First-principles data

At the HSE level, W on Hf's site near the interface of monoclinic HfO2(001) on amorphous SiO2 (1.1 Å into the monoclinic HfO2 from interface 2, at a site bonded to 7 O) (remark: one site in one model; includes a wider rearrangement of the stack; this method missed its lab check) shows a transition level above valence band of monoclinic HfO2 (-1/-2) of 5.40 eV, a transition level below conduction band of monoclinic HfO2 (-1/-2) of 0.28 eV, a transition level above valence band of amorphous SiO2 (-1/-2) of 6.01 eV and a transition level below conduction band of amorphous SiO2 (-1/-2) of 1.46 eV.